Calculated properties

Formula & Space group & Case & Functional & Remark & Result & expt. \\
\hline
Sr2CaSSe2 & C2/c & - & PBEsol & - & direction-averaged optical dielectric constant 5.363; long-wavelength refractive index n$_{∞}$ averaged over polarisation directions 2.316 & - \\
SrPtSeO6 & P312 & - & LDA & - & direction-averaged optical dielectric constant 4.762; long-wavelength refractive index n$_{∞}$ averaged over polarisation directions 2.182; n$_{e}$ − n$_{o}$ -0.517 & - \\
NaBaAlH$_{6}$ & F$\bar{4}$3m & - & LDA & - & direction-averaged optical dielectric constant 4.209; long-wavelength refractive index n$_{∞}$ averaged over polarisation directions 2.051; n$_{e}$ − n$_{o}$ 0.000 & - \\
Zr3TiN4O2 & Amm2 & - & r²SCAN & - & direction-averaged optical dielectric constant 5.827; long-wavelength refractive index n$_{∞}$ averaged over polarisation directions 2.414 & - \\
Li$_{2}$LaLuTe$_{4}$ & P2/m & - & r2SCAN+D3(BJ) & - & direction-averaged optical dielectric constant 7.305; long-wavelength refractive index n$_{∞}$ averaged over polarisation directions 2.703 & - \\
CdZn$_{4}$SSe$_{4}$ & I$\bar{4}$m2 & - & PBEsol & doubtful & direction-averaged optical dielectric constant 7.291; long-wavelength refractive index n$_{∞}$ averaged over polarisation directions 2.700 & - \\
BaCaCdS$_{3}$ & Cmcm & - & r2SCAN+D3(BJ) & - & direction-averaged optical dielectric constant 4.892; long-wavelength refractive index n$_{∞}$ averaged over polarisation directions 2.212 & - \\
KH2N & P21/m & - & r²SCAN & - & direction-averaged optical dielectric constant 2.543; long-wavelength refractive index n$_{∞}$ averaged over polarisation directions 1.595 & - \\
wurtzite GaP & P6$_{3}$mc & - & r²SCAN & - & direction-averaged optical dielectric constant 9.189; long-wavelength refractive index n$_{∞}$ averaged over polarisation directions 3.031 & GaP (cubic, F-43m): electronic permittivity = 9.1; GaP (zincblende, F-43m): refractive index = 3.36 (300 K) \\
Zn$_{2}$GeSiP$_{4}$ & I$\bar{4}$ & - & PBEsol & doubtful & direction-averaged optical dielectric constant 11.54; κ$_{l}$,avg (300 K) 31.29 W/(m·K); κ$_{ph}$(300 K) perpendicular to the c axis 30.90 W/(m·K); κ$_{ph}$ ∥ c at 300 K 32.08 W/(m·K); isotopically pure lattice thermal conductivity κ$_{pure}$ at 300 K, averaged over x, y and z 32.84 W/(m·K); long-wavelength refractive index n$_{∞}$ averaged over polarisation directions 3.398 & - \\
BaPb$_{3}$S$_{4}$ & Cmmm & - & PBEsol & doubtful & direction-averaged optical dielectric constant 12.05; long-wavelength refractive index n$_{∞}$ averaged over polarisation directions 3.471 & - \\
SrB$_{2}$PtO$_{6}$ & R$\bar{3}$ & - & HLE16 & - & direction-averaged optical dielectric constant 4.419; long-wavelength refractive index n$_{∞}$ averaged over polarisation directions 2.102; n$_{e}$ − n$_{o}$ -0.551 & - \\
RbKZnO2 & I4mm & - & r2SCAN+D3(BJ) & - & direction-averaged optical dielectric constant 2.793; long-wavelength refractive index n$_{∞}$ averaged over polarisation directions 1.671; n$_{e}$ − n$_{o}$ 0.111 & - \\
Sr3AlPO3 & P63/mmc & - & PBEsol & doubtful & direction-averaged optical dielectric constant 5.818; long-wavelength refractive index n$_{∞}$ averaged over polarisation directions 2.412 & - \\
spinel CdAl$_{2}$O$_{4}$ & - & - & PBEsol & - & direction-averaged optical dielectric constant 3.769; long-wavelength refractive index n$_{∞}$ averaged over polarisation directions 1.941; n$_{e}$ − n$_{o}$ 0.000 & - \\
BaCa$_{2}$Se$_{2}$S & Imm2 & - & r²SCAN & - & direction-averaged optical dielectric constant 4.847; long-wavelength refractive index n$_{∞}$ averaged over polarisation directions 2.201 & - \\
InGaMo$_{2}$O$_{8}$ & P$\bar{3}$m1 & - & LDA & - & direction-averaged optical dielectric constant 3.743; long-wavelength refractive index n$_{∞}$ averaged over polarisation directions 1.935; n$_{e}$ − n$_{o}$ -0.102 & - \\
Cs$_{3}$SbF$_{6}$ & R3 & - & r²SCAN & - & direction-averaged optical dielectric constant 2.366; long-wavelength refractive index n$_{∞}$ averaged over polarisation directions 1.538; n$_{e}$ − n$_{o}$ -0.016 & - \\
MgCdHgS$_{3}$ & Imm2 & - & PBEsol & doubtful & direction-averaged optical dielectric constant 6.469; κ$_{l}$,avg (300 K) 2.611 W/(m·K); isotopically pure lattice thermal conductivity κ$_{pure}$ at 300 K, averaged over x, y and z 2.659 W/(m·K); long-wavelength refractive index n$_{∞}$ averaged over polarisation directions 2.543 & - \\
Fr$_{3}$CsAt$_{4}$ & Im$\bar{3}$m & - & r2SCAN+D3(BJ)-ATM & - & direction-averaged optical dielectric constant 3.544; long-wavelength refractive index n$_{∞}$ averaged over polarisation directions 1.883; n$_{e}$ − n$_{o}$ 0.000 & - \\
Cs$_{2}$CdS$_{2}$ & Ibam & (010) in-plane biaxial strain of +1.6% & r2SCAN+D3(BJ)-ATM & - & direction-averaged optical dielectric constant 3.732; long-wavelength refractive index n$_{∞}$ averaged over polarisation directions 1.932 & - \\
Sr2ZrPdO6 & Fm-3m & - & PBEsol & - & direction-averaged optical dielectric constant 6.272; long-wavelength refractive index n$_{∞}$ averaged over polarisation directions 2.504; n$_{e}$ − n$_{o}$ 0.000 & - \\
MgGa2S3Te & P1 & - & r²SCAN & - & direction-averaged optical dielectric constant 5.519; long-wavelength refractive index n$_{∞}$ averaged over polarisation directions 2.349 & - \\
Ac2O3 & P-3m1 & - & PBEsol & - & direction-averaged optical dielectric constant 4.619; long-wavelength refractive index n$_{∞}$ averaged over polarisation directions 2.149; n$_{e}$ − n$_{o}$ 0.027 & - \\
In$_{2}$ZnZrN$_{4}$ & Pm & - & PBEsol & doubtful & direction-averaged optical dielectric constant 7.719; long-wavelength refractive index n$_{∞}$ averaged over polarisation directions 2.778 & - \\
LaAlSe$_{2}$ & P2$_{1}$/m & - & r²SCAN & - & direction-averaged optical dielectric constant 11.67; long-wavelength refractive index n$_{∞}$ averaged over polarisation directions 3.416 & - \\
HfZrSn$_{2}$O$_{8}$ & Immm & - & r2SCAN+D3(BJ)-ATM & - & direction-averaged optical dielectric constant 4.240; long-wavelength refractive index n$_{∞}$ averaged over polarisation directions 2.059 & - \\
MgScInS$_{4}$ & Imma & - & PBEsol & doubtful & direction-averaged optical dielectric constant 7.350; κ$_{l}$,avg (300 K) 7.697 W/(m·K); isotopically pure lattice thermal conductivity κ$_{pure}$ at 300 K, averaged over x, y and z 7.720 W/(m·K); long-wavelength refractive index n$_{∞}$ averaged over polarisation directions 2.711 & - \\
BeHgS$_{2}$ & Cm & - & r2SCAN+D3(BJ)-ATM & - & direction-averaged optical dielectric constant 6.718; long-wavelength refractive index n$_{∞}$ averaged over polarisation directions 2.592 & - \\
AgAlTe$_{2}$ & P$\bar{4}$m2 & - & PBEsol & doubtful & direction-averaged optical dielectric constant 9.627; long-wavelength refractive index n$_{∞}$ averaged over polarisation directions 3.103 & - \\
LuSbO4 & I41/a & - & r²SCAN & - & direction-averaged optical dielectric constant 4.236; long-wavelength refractive index n$_{∞}$ averaged over polarisation directions 2.058; n$_{e}$ − n$_{o}$ -0.046 & - \\
Sr6As3ICl2 & C2/m & - & r²SCAN & - & direction-averaged optical dielectric constant 5.089; long-wavelength refractive index n$_{∞}$ averaged over polarisation directions 2.256 & - \\